Computed values

| Formula | Space group | System | Theory | Remark | Result |
|---|---|---|---|---|---|
| Au | Fm-3m | free-standing 1.19 nm thick (111) film, 5 atomic layers, with 6.8 H atoms/nm² adsorbed in an ordered layer on the top face, 300 K, current along [1-21] | PBEsol on rescaled r²SCAN geometries | not checked against measurements | width-normalised Sharvin conductance GSh/W 10.3 G₀/nm; Sharvin conductance per unit area 0.679 ×10¹⁵ S/m²; ballistic G/A as a fraction of the bulk value 0.769; (σ/τ)/(σ/τ)_bulk at equal constant τ 0.590; ballistic conductance relative to the clean film along the same crystal direction 0.783 |
| In-Zn-O in the amorphous phase (In:Zn at. ratio 5:1) | - | O atom (bonded to 4 In; 3.30 Å from the defect) at an O vacancy (charge +2; the missing O was bonded to 4 In; nearest metals In at 2.1 Å, In at 2.4 Å, In at 2.6 Å, In at 3.1 Å and In at 3.1 Å) | LAK on r²SCAN geometries | such values missed their lab check; a learned potential made the glass | ¹⁷O quadrupolar coupling constant C_Q -2.29 MHz |